| compound | case | method | remark | ²⁹Si isotropic hf coupling (Axx + Ayy + Azz)/3 [MHz] | A_dip(²⁹Si) (A∥ = A_iso + 2A_dip) [MHz] |
|---|---|---|---|---|---|
| silicon (Si) | (Sn_Si–H_i) defect complex, charge 0, spin 1/2, about C3v symmetry, nucleus: Si with 4 Si at 2.34 to 2.37 Å and 1 H at 2.49 Å, 5.85 Å from the atom with the most spin, mean of 3 alike | r2SCAN on HSE06 geometries | this charge is never the stable one; sensitive to the k-mesh; the isotropic part lacks core polarization | -5.10 | -3.35 |